At the GGA-PBEsol level, L11 CuPt [R$\bar{3}$m] shows a formation energy of -0.16 eV per atom.
At the r²SCAN level, Ni$_2$RuFeV$_2$Hf$_2$ [Pmm2] (superlattice with a 1 + 1 repeat) shows a formation energy of -0.21 eV per atom.
At the GGA-PBEsol level, Pt$_3$Pd$_3$Ti$_2$ [R$\bar{3}$m] (superlattice with a 2 + 2 repeat) shows a formation energy of -0.79 eV per atom.
At the BEEF-vdW level, cubic perovskite BaNbO3 [Pm-3m] shows a formation energy of -2.93 eV per atom.
At the MS-B86bl level, rock salt indium(II) selenide [Fm$\bar{3}$m] shows a formation energy of -0.35 eV per atom. When InSe (phase not stated) is measured, the formation enthalpy is -28 kcal/mol (298 K).
At the r2SCAN+SOC level, InCdZn$_2$Ca$_2$Ba [R3m] (superlattice with a 1 + 1 repeat) (remark: doubtful: it includes the strain energy of another functional's geometry) shows a formation energy of -0.33 eV per atom.
According to AM05, CrNb$_5$ [Cmmm] (remark: doubtful: it includes the strain energy of another functional's geometry) has a formation energy of 0.07 eV per atom.
According to LAK, Ag$_2$SiTeSe$_2$ [Cmc2$_1$] (remark: doubtful: it includes the strain energy of another functional's geometry) has a formation energy of -0.26 eV per atom.
According to RPA@r2SCAN, ZrScP$_2$ [R$\bar{3}$m] has a formation energy of -1.55 eV per atom.
At the r²SCAN level, Bi2TaVO8 [I-4m2] (1 + 1 superlattice) shows a formation energy of -2.21 eV per atom.
According to GGA-PBEsol, Cu$_4$Pd$_6$ZnMg [P$\bar{3}$m1] (superlattice with a 1 + 1 repeat) has a formation energy of -0.34 eV per atom.
According to PET-OMat-S (machine-learned potential), NiCoPtIr$_3$ [Pm] (superlattice with a 1 + 1 repeat) has a formation energy of 0.08 eV per atom.